Calculated properties

Ta$_4$GaC$_3$ (P6$_3$/mmc), Li interstitial defect (Li$_\text{i}$) | r2SCAN | binding energy of a single interstitial Li atom -1.26 eV | insertion voltage V$_{ins}$ (one Li atom added) -1.26 V | lattice volume expansion due to a single lithium interstitial 6.5 Å³ | change in total magnetization of the cell upon insertion of one Li atom 0.00 μB
lithium orthothioborate (Pnma), Li self-interstitial (Li$_\text{i}$) | r2SCAN+rVV10 | binding energy of a single interstitial Li atom -0.26 eV | insertion voltage V$_{ins}$ (one Li atom added) -0.26 V | lattice volume expansion due to a single lithium interstitial -0.9 Å³ | change in total magnetization of the cell upon insertion of one Li atom 1 μB
ZnMoN$_2$ (P6$_3$mc), Li interstitial defect (Li$_\text{i}$) | r2SCAN | binding energy of a single interstitial Li atom -1.00 eV | insertion voltage V$_{ins}$ (one Li atom added) -1.00 V | lattice volume expansion due to a single lithium interstitial 5.5 Å³ | change in total magnetization of the cell upon insertion of one Li atom 0.00 μB
WC-type niobium nitride (P-6m2), Li interstitial defect (Li$_\text{i}$) | r2SCAN | binding energy of a single interstitial Li atom -2.60 eV | insertion voltage V$_{ins}$ (one Li atom added) -2.60 V | lattice volume expansion due to a single lithium interstitial 6.0 Å³ | change in total magnetization of the cell upon insertion of one Li atom 0.00 μB